Calculated properties

## SiO₂(101) (α-cristobalite, 4.9 single silanols/nm²), band of the O-H stretch of weakly hydrogen-bonded OH bonded to Si (the higher in wavenumber of 2 such; 2 modes per cell) at the reacting site before the step O-HfCl3* + N2H4 → O-HfCl2(NHNH2)* + HCl (earlier: HfCl4 binds at O-H and loses Cl as HCl), 1.6 nm² cell
rev-vdW-DF2 results
remark: such values missed their lab check in r2SCAN+rVV10
harmonic freq. (intensity-weighted avg.): 3644 cm^-1

## silicon-I, Au_Si-Fᵢ, charge +1, Cs but nearly C3v symmetry, local vibrational mode: the only one found about its light atoms, mainly a stretch of Si-F
RPBE at r2SCAN's lattice results
remark: further local modes may be missing
harmonic wavenumber for a supercell of 64 lattice sites with single-k-point sampling: 767 cm^-1